| Crystal | Symmetry | Functional | Computed lowest direct bandgap [eV] |
|---|---|---|---|
| RbMgSbCl6 | P312 | DD-PBE0 | 5.752 |
| Cs2AgRhCl6 | Fm-3m | PBEsol0 | 3.008 |